Simulation summary

1. AgInGa<sub>4</sub>Te<sub>8</sub> (#5), valence-band holes: HSE06 + spin-orbit coupling Seebeck coefficient at 600 K and a carrier concentration of 1e+18 cm⁻³ 552 μV/K, Seebeck coefficient at 600 K and a carrier concentration of 1e+19 cm⁻³ 361 μV/K, Seebeck coefficient at 600 K and a carrier concentration of 1e+20 cm⁻³ 196 μV/K, Seebeck coefficient at 600 K and a carrier concentration of 1e+21 cm⁻³ 62 μV/K
2. Bi<sub>3</sub>SbTe<sub>6</sub> (#166), conduction electrons: r²SCAN + spin-orbit coupling (remark: The undoped crystal's own electrons and holes change the coefficient by 10 μV/K or more up to 10¹⁹ per cm³ at 300 K, up to 10¹⁹ at 600 K and up to 10²⁰ at 900 K, and the second set's often at heavier doping and lower temperature too. Those values, of which some even have their sign reversed, hang on the gap, and on giving electrons and holes the same relaxation time. r2SCAN usually makes a gap too narrow. HSE06 gives these bands a gap of 0.12 eV) Seebeck coefficient at 600 K and a carrier concentration of 1e+18 cm⁻³ 23 μV/K, Seebeck coefficient at 600 K and a carrier concentration of 1e+19 cm⁻³ -33 μV/K, Seebeck coefficient at 600 K and a carrier concentration of 1e+20 cm⁻³ -97 μV/K
3. MoO<sub>3</sub> (#63), valence-band holes: HSE06 + spin-orbit coupling Seebeck coefficient at 600 K and a carrier concentration of 1e+18 cm⁻³ 783 μV/K, Seebeck coefficient at 600 K and a carrier concentration of 1e+19 cm⁻³ 584 μV/K, Seebeck coefficient at 600 K and a carrier concentration of 1e+20 cm⁻³ 386 μV/K, Seebeck coefficient at 600 K and a carrier concentration of 1e+21 cm⁻³ 189 μV/K
4. BaYAgTeSe<sub>2</sub> (#63), valence-band holes: HSE06 + spin-orbit coupling Seebeck coefficient at 600 K and a carrier concentration of 1e+18 cm⁻³ 530 μV/K, Seebeck coefficient at 600 K and a carrier concentration of 1e+19 cm⁻³ 335 μV/K, Seebeck coefficient at 600 K and a carrier concentration of 1e+20 cm⁻³ 160 μV/K, Seebeck coefficient at 600 K and a carrier concentration of 1e+21 cm⁻³ 48 μV/K
5. CaZrN2 (R-3m), electrons: r²SCAN + spin-orbit coupling (remark: The undoped crystal's own electrons and holes change the coefficient by 10 μV/K or more up to 10¹⁸ per cm³ at 900 K, and the second set's often at heavier doping and lower temperature too. Those values hang on the gap, and on giving electrons and holes the same relaxation time. r2SCAN usually makes a gap too narrow. HSE06 gives these bands a gap of 1.38 eV) Seebeck coefficient at 600 K and a carrier concentration of 1e+18 cm⁻³ -563 μV/K, Seebeck coefficient at 600 K and a carrier concentration of 1e+19 cm⁻³ -366 μV/K, Seebeck coefficient at 600 K and a carrier concentration of 1e+20 cm⁻³ -180 μV/K, Seebeck coefficient at 600 K and a carrier concentration of 1e+21 cm⁻³ -55 μV/K
6. CaC<sub>2</sub>O<sub>4</sub> (#53), conduction electrons: r²SCAN + spin-orbit coupling Seebeck coefficient at 600 K and a carrier concentration of 1e+18 cm⁻³ -779 μV/K, Seebeck coefficient at 600 K and a carrier concentration of 1e+19 cm⁻³ -580 μV/K, Seebeck coefficient at 600 K and a carrier concentration of 1e+20 cm⁻³ -382 μV/K, Seebeck coefficient at 600 K and a carrier concentration of 1e+21 cm⁻³ -180 μV/K
7. AgAl(SO<sub>4</sub>)<sub>2</sub> (#12), valence-band holes: r²SCAN + spin-orbit coupling (remark: The holes are so heavy that they may hop rather than move in bands, which the calculation assumes) Seebeck coefficient at 600 K and a carrier concentration of 1e+18 cm⁻³ 799 μV/K, Seebeck coefficient at 600 K and a carrier concentration of 1e+19 cm⁻³ 600 μV/K, Seebeck coefficient at 600 K and a carrier concentration of 1e+20 cm⁻³ 402 μV/K, Seebeck coefficient at 600 K and a carrier concentration of 1e+21 cm⁻³ 200 μV/K
8. ordered CdTe<sub>0.5</sub>S<sub>0.5</sub> (#115), conduction electrons: r²SCAN + spin-orbit coupling Seebeck coefficient at 600 K and a carrier concentration of 1e+18 cm⁻³ -315 μV/K, Seebeck coefficient at 600 K and a carrier concentration of 1e+19 cm⁻³ -142 μV/K, Seebeck coefficient at 600 K and a carrier concentration of 1e+20 cm⁻³ -48 μV/K
9. Li3BS3 (Pnma), holes: HSE06 + spin-orbit coupling Seebeck coefficient at 600 K and a carrier concentration of 1e+18 cm⁻³ 738 μV/K, Seebeck coefficient at 600 K and a carrier concentration of 1e+19 cm⁻³ 540 μV/K, Seebeck coefficient at 600 K and a carrier concentration of 1e+20 cm⁻³ 344 μV/K, Seebeck coefficient at 600 K and a carrier concentration of 1e+21 cm⁻³ 158 μV/K
10. ThOs<sub>4</sub>As<sub>12</sub> (#204), valence-band holes: r²SCAN + spin-orbit coupling (remark: The undoped crystal's own electrons and holes change the coefficient by 10 μV/K or more up to 10¹⁸ per cm³ at 600 K and up to 10¹⁹ at 900 K, and the second set's often at heavier doping and lower temperature too. Those values hang on the gap, and on giving electrons and holes the same relaxation time. r2SCAN usually makes a gap too narrow. HSE06 gives these bands a gap of 0.65 eV) Seebeck coefficient at 600 K and a carrier concentration of 1e+18 cm⁻³ 374 μV/K, Seebeck coefficient at 600 K and a carrier concentration of 1e+19 cm⁻³ 270 μV/K, Seebeck coefficient at 600 K and a carrier concentration of 1e+20 cm⁻³ 117 μV/K, Seebeck coefficient at 600 K and a carrier concentration of 1e+21 cm⁻³ 43 μV/K
11. MgCd<sub>2</sub>S<sub>3</sub> (#44), conduction electrons: HSE06 + spin-orbit coupling Seebeck coefficient at 600 K and a carrier concentration of 1e+18 cm⁻³ -388 μV/K, Seebeck coefficient at 600 K and a carrier concentration of 1e+19 cm⁻³ -199 μV/K, Seebeck coefficient at 600 K and a carrier concentration of 1e+20 cm⁻³ -64 μV/K
12. BaCeO<sub>3</sub> (#74), conduction electrons: r²SCAN + spin-orbit coupling (remark: The electrons are so heavy that they may hop rather than move in bands, which the calculation assumes) Seebeck coefficient at 600 K and a carrier concentration of 1e+18 cm⁻³ -977 μV/K, Seebeck coefficient at 600 K and a carrier concentration of 1e+19 cm⁻³ -779 μV/K, Seebeck coefficient at 600 K and a carrier concentration of 1e+20 cm⁻³ -581 μV/K, Seebeck coefficient at 600 K and a carrier concentration of 1e+21 cm⁻³ -387 μV/K
13. Sc2WO6 (P321), holes: r²SCAN + spin-orbit coupling (remark: The holes are so heavy that they may hop rather than move in bands, which the calculation assumes) Seebeck coefficient at 600 K and a carrier concentration of 1e+18 cm⁻³ 825 μV/K, Seebeck coefficient at 600 K and a carrier concentration of 1e+19 cm⁻³ 627 μV/K, Seebeck coefficient at 600 K and a carrier concentration of 1e+20 cm⁻³ 428 μV/K, Seebeck coefficient at 600 K and a carrier concentration of 1e+21 cm⁻³ 231 μV/K
14. Sr<sub>2</sub>Bi<sub>2</sub>O<sub>5</sub> (#11), conduction electrons: r²SCAN + spin-orbit coupling Seebeck coefficient at 600 K and a carrier concentration of 1e+18 cm⁻³ -680 μV/K, Seebeck coefficient at 600 K and a carrier concentration of 1e+19 cm⁻³ -482 μV/K, Seebeck coefficient at 600 K and a carrier concentration of 1e+20 cm⁻³ -286 μV/K, Seebeck coefficient at 600 K and a carrier concentration of 1e+21 cm⁻³ -104 μV/K
15. Ba<sub>2</sub>GeS<sub>4</sub> (#11), conduction electrons: HSE06 + spin-orbit coupling Seebeck coefficient at 600 K and a carrier concentration of 1e+18 cm⁻³ -624 μV/K, Seebeck coefficient at 600 K and a carrier concentration of 1e+19 cm⁻³ -426 μV/K, Seebeck coefficient at 600 K and a carrier concentration of 1e+20 cm⁻³ -232 μV/K, Seebeck coefficient at 600 K and a carrier concentration of 1e+21 cm⁻³ -76 μV/K
16. CuInZrSeS2 (Cmcm), holes: r²SCAN + spin-orbit coupling (remark: The undoped crystal's own electrons and holes change the coefficient by 10 μV/K or more up to 10¹⁸ per cm³ at 600 K and up to 10¹⁹ at 900 K, and the second set's often at heavier doping and lower temperature too. Those values hang on the gap, and on giving electrons and holes the same relaxation time. r2SCAN usually makes a gap too narrow. HSE06 gives these bands a gap of 1.06 eV) Seebeck coefficient at 600 K and a carrier concentration of 1e+18 cm⁻³ 491 μV/K, Seebeck coefficient at 600 K and a carrier concentration of 1e+19 cm⁻³ 447 μV/K, Seebeck coefficient at 600 K and a carrier concentration of 1e+20 cm⁻³ 257 μV/K, Seebeck coefficient at 600 K and a carrier concentration of 1e+21 cm⁻³ 88 μV/K
17. cubic Ba<sub>2</sub>BiTaO<sub>6</sub> (#225), conduction electrons: HSE06 + spin-orbit coupling Seebeck coefficient at 600 K and a carrier concentration of 1e+18 cm⁻³ -641 μV/K, Seebeck coefficient at 600 K and a carrier concentration of 1e+19 cm⁻³ -444 μV/K, Seebeck coefficient at 600 K and a carrier concentration of 1e+20 cm⁻³ -252 μV/K, Seebeck coefficient at 600 K and a carrier concentration of 1e+21 cm⁻³ -103 μV/K
18. Ba<sub>2</sub>GeSe<sub>2</sub>S<sub>2</sub> (#11), valence-band holes: r²SCAN + spin-orbit coupling Seebeck coefficient at 600 K and a carrier concentration of 1e+18 cm⁻³ 609 μV/K, Seebeck coefficient at 600 K and a carrier concentration of 1e+19 cm⁻³ 412 μV/K, Seebeck coefficient at 600 K and a carrier concentration of 1e+20 cm⁻³ 222 μV/K, Seebeck coefficient at 600 K and a carrier concentration of 1e+21 cm⁻³ 65 μV/K
19. BaZnPb (#194), valence-band holes: r²SCAN + spin-orbit coupling (remark: The undoped crystal's own electrons and holes change the coefficient by 10 μV/K or more up to 10²⁰ per cm³ at 300 K, up to 10²⁰ at 600 K and up to 10²¹ at 900 K, and the second set's often at heavier doping and lower temperature too. Those values, of which some even have their sign reversed, hang on the overlap, and on giving electrons and holes the same relaxation time. r2SCAN can close a real gap. HSE06 gives these bands no gap) Seebeck coefficient at 600 K and a carrier concentration of 1e+18 cm⁻³ -47 μV/K, Seebeck coefficient at 600 K and a carrier concentration of 1e+19 cm⁻³ -46 μV/K, Seebeck coefficient at 600 K and a carrier concentration of 1e+20 cm⁻³ -38 μV/K, Seebeck coefficient at 600 K and a carrier concentration of 1e+21 cm⁻³ 38 μV/K
20. tetragonal WO<sub>3</sub> (#129), valence-band holes: HSE06 + spin-orbit coupling Seebeck coefficient at 600 K and a carrier concentration of 1e+18 cm⁻³ 717 μV/K, Seebeck coefficient at 600 K and a carrier concentration of 1e+19 cm⁻³ 518 μV/K, Seebeck coefficient at 600 K and a carrier concentration of 1e+20 cm⁻³ 320 μV/K, Seebeck coefficient at 600 K and a carrier concentration of 1e+21 cm⁻³ 126 μV/K
21. triclinic BiNbO<sub>4</sub>, conduction electrons: r²SCAN + spin-orbit coupling Seebeck coefficient at 600 K and a carrier concentration of 1e+18 cm⁻³ -770 μV/K, Seebeck coefficient at 600 K and a carrier concentration of 1e+19 cm⁻³ -572 μV/K, Seebeck coefficient at 600 K and a carrier concentration of 1e+20 cm⁻³ -374 μV/K, Seebeck coefficient at 600 K and a carrier concentration of 1e+21 cm⁻³ -178 μV/K
22. KHC<sub>3</sub>O<sub>2</sub> (#14), conduction electrons: r²SCAN + spin-orbit coupling (remark: The electrons are so heavy that they may hop rather than move in bands, which the calculation assumes) Seebeck coefficient at 600 K and a carrier concentration of 1e+18 cm⁻³ -779 μV/K, Seebeck coefficient at 600 K and a carrier concentration of 1e+19 cm⁻³ -580 μV/K, Seebeck coefficient at 600 K and a carrier concentration of 1e+20 cm⁻³ -381 μV/K, Seebeck coefficient at 600 K and a carrier concentration of 1e+21 cm⁻³ -177 μV/K
23. Ga2SeS2 (Imm2), holes: HSE06 + spin-orbit coupling Seebeck coefficient at 600 K and a carrier concentration of 1e+18 cm⁻³ 646 μV/K, Seebeck coefficient at 600 K and a carrier concentration of 1e+19 cm⁻³ 448 μV/K, Seebeck coefficient at 600 K and a carrier concentration of 1e+20 cm⁻³ 256 μV/K, Seebeck coefficient at 600 K and a carrier concentration of 1e+21 cm⁻³ 95 μV/K
24. AgBiSCl2 (Cmcm), electrons: r²SCAN + spin-orbit coupling (remark: The undoped crystal's own electrons and holes change the coefficient by 10 μV/K or more up to 10¹⁸ per cm³ at 900 K, and the second set's often at heavier doping and lower temperature too. Those values hang on the gap, and on giving electrons and holes the same relaxation time. r2SCAN usually makes a gap too narrow. HSE06 gives these bands a gap of 1.55 eV) Seebeck coefficient at 600 K and a carrier concentration of 1e+18 cm⁻³ -589 μV/K, Seebeck coefficient at 600 K and a carrier concentration of 1e+19 cm⁻³ -392 μV/K, Seebeck coefficient at 600 K and a carrier concentration of 1e+20 cm⁻³ -200 μV/K, Seebeck coefficient at 600 K and a carrier concentration of 1e+21 cm⁻³ -53 μV/K
25. Ag<sub>2</sub>PdSnF<sub>8</sub> (#2), valence-band holes: HSE06 + spin-orbit coupling (remark: The holes are so heavy that they may hop rather than move in bands, which the calculation assumes) Seebeck coefficient at 600 K and a carrier concentration of 1e+18 cm⁻³ 811 μV/K, Seebeck coefficient at 600 K and a carrier concentration of 1e+19 cm⁻³ 612 μV/K, Seebeck coefficient at 600 K and a carrier concentration of 1e+20 cm⁻³ 414 μV/K, Seebeck coefficient at 600 K and a carrier concentration of 1e+21 cm⁻³ 213 μV/K
26. AgAlTeS (I212121), electrons: HSE06 + spin-orbit coupling Seebeck coefficient at 600 K and a carrier concentration of 1e+18 cm⁻³ -394 μV/K, Seebeck coefficient at 600 K and a carrier concentration of 1e+19 cm⁻³ -206 μV/K, Seebeck coefficient at 600 K and a carrier concentration of 1e+20 cm⁻³ -69 μV/K
27. SrGaSbO (P63mc), electrons: HSE06 + spin-orbit coupling Seebeck coefficient at 600 K and a carrier concentration of 1e+18 cm⁻³ -622 μV/K, Seebeck coefficient at 600 K and a carrier concentration of 1e+19 cm⁻³ -424 μV/K, Seebeck coefficient at 600 K and a carrier concentration of 1e+20 cm⁻³ -234 μV/K, Seebeck coefficient at 600 K and a carrier concentration of 1e+21 cm⁻³ -83 μV/K
28. Cu<sub>2</sub>CdSnTe<sub>2</sub>S<sub>2</sub> (#42), valence-band holes: r²SCAN + spin-orbit coupling (remark: The undoped crystal's own electrons and holes change the coefficient by 10 μV/K or more up to 10¹⁹ per cm³ at 300 K, up to 10²⁰ at 600 K and up to 10²⁰ at 900 K, and the second set's often at heavier doping and lower temperature too. Those values, of which some even have their sign reversed, hang on the gap, and on giving electrons and holes the same relaxation time. r2SCAN usually makes a gap too narrow. HSE06 gives these bands a gap of 0.53 eV) Seebeck coefficient at 600 K and a carrier concentration of 1e+18 cm⁻³ -55 μV/K, Seebeck coefficient at 600 K and a carrier concentration of 1e+19 cm⁻³ 22 μV/K, Seebeck coefficient at 600 K and a carrier concentration of 1e+20 cm⁻³ 200 μV/K, Seebeck coefficient at 600 K and a carrier concentration of 1e+21 cm⁻³ 107 μV/K
29. BiSe<sub>2</sub> (#12), conduction electrons: HSE06 + spin-orbit coupling Seebeck coefficient at 600 K and a carrier concentration of 1e+18 cm⁻³ -523 μV/K, Seebeck coefficient at 600 K and a carrier concentration of 1e+19 cm⁻³ -334 μV/K, Seebeck coefficient at 600 K and a carrier concentration of 1e+20 cm⁻³ -181 μV/K, Seebeck coefficient at 600 K and a carrier concentration of 1e+21 cm⁻³ -60 μV/K
30. Sr<sub>2</sub>CaSnSe<sub>4</sub> (#10), valence-band holes: r²SCAN + spin-orbit coupling Seebeck coefficient at 600 K and a carrier concentration of 1e+18 cm⁻³ 625 μV/K, Seebeck coefficient at 600 K and a carrier concentration of 1e+19 cm⁻³ 429 μV/K, Seebeck coefficient at 600 K and a carrier concentration of 1e+20 cm⁻³ 249 μV/K, Seebeck coefficient at 600 K and a carrier concentration of 1e+21 cm⁻³ 117 μV/K
31. AlSiP<sub>3</sub> (#62), conduction electrons: r²SCAN + spin-orbit coupling (remark: The undoped crystal's own electrons and holes change the coefficient by 10 μV/K or more up to 10¹⁸ per cm³ at 600 K and up to 10¹⁹ at 900 K, and the second set's often at heavier doping and lower temperature too. Those values hang on the gap, and on giving electrons and holes the same relaxation time. r2SCAN usually makes a gap too narrow. HSE06 gives these bands a gap of 0.87 eV) Seebeck coefficient at 600 K and a carrier concentration of 1e+18 cm⁻³ -422 μV/K, Seebeck coefficient at 600 K and a carrier concentration of 1e+19 cm⁻³ -300 μV/K, Seebeck coefficient at 600 K and a carrier concentration of 1e+20 cm⁻³ -128 μV/K
32. SrCaZnBi<sub>2</sub> (#36), conduction electrons: HSE06 + spin-orbit coupling Seebeck coefficient at 600 K and a carrier concentration of 1e+18 cm⁻³ -21 μV/K, Seebeck coefficient at 600 K and a carrier concentration of 1e+19 cm⁻³ -33 μV/K, Seebeck coefficient at 600 K and a carrier concentration of 1e+20 cm⁻³ -84 μV/K, Seebeck coefficient at 600 K and a carrier concentration of 1e+21 cm⁻³ -31 μV/K